DFT results

| formula | space group | method | result |
|---|---|---|---|
| Ba5Cu2In | I4/mcm | r²SCAN | mean Bader atomic volume of barium 37.1 Å3; mean Bader atomic volume of copper 36.0 Å3; mean Bader atomic volume of indium 63.5 Å3 |
| triclinic Ac2CrO8Te | #2 | r²SCAN | mean Bader atomic volume of chromium 6.9 Å3; mean Bader atomic volume of actinium 22.1 Å3; mean Bader atomic volume of tellurium 8.8 Å3; mean Bader atomic volume of oxygen 14.8 Å3 |